DFT results

Task: estimate the DFT-PBEsol result for Mn<sub>2</sub>PtPd(110) (Pmmm) (4.4 Å thick layer) (remark: not the ground state).
Answer: net moment 2.29 μB/atom